First-principles data

formula	space group	functional	mixing enthalpy with respect to F-43m Ca8N4Se and F-43m Sr8N4Se [meV atom⁻¹]
rhombohedral Ca2N4SeSr6	R3m	DFT (r2SCAN)	-0.863